DFT results

Formula & Symmetry & Theory & Result \\
\hline
Ga$_2$PdMg & Cmcm, #63 & DFT-r2SCAN & enthalpy of formation -0.48 eV per atom \\
Pt$_2$NiSc & P4/mmm, #123 & DFT-r2SCAN & enthalpy of formation -0.94 eV per atom \\
Th3PuO8 & R-3m & DFT-r2SCAN & calculated E$_g$ 1.34 eV \\
InCu$_3$Mg$_2$ & P6$_3$/mmc, #194 & DFT-r2SCAN & average Bader volume per Mg atom 6.5 Å^3; average Bader volume per Cu atom 19.3 Å^3; average Bader volume per In atom 24.9 Å^3 \\
Zn$_3$IrNi$_2$Zr$_3$ & P$\bar{6}$2m, #189 & DFT-r2SCAN & enthalpy of formation -0.50 eV per atom \\
K$_4$Ni(N$_3$)$_6$·2H$_2$O & P$\bar{1}$, #2 & DFT-r2SCAN & K 3p electron count per atom (filled states) 6.0; K 3p-band center vs. VBM (occupied states) -12.75 eV; Ni 3d electron count per atom (filled states) 8.3; Ni 3d-band center vs. VBM (occupied states) -1.69 eV; O 2p electron count per atom (filled states) 5.0; O 2p-band center vs. VBM (occupied states) -5.03 eV \\
BaTiOF4 & Pbcm & DFT-r2SCAN & m*$_h$,∥c 1.1 m0; b-axis hole mass m$_h$,b 7.6 m0; a-axis hole effective mass 22 m0 \\
Al$_2$Ir$_2$Co$_2$FeTi & P$\bar{4}$m2, #115 & DFT-r2SCAN & average Bader volume per Ti atom 8.7 Å^3; average Bader volume per Fe atom 10.2 Å^3; average Bader volume per Co atom 13.4 Å^3; average Bader volume per Ir atom 24.3 Å^3; average Bader volume per Al atom 5.1 Å^3 \\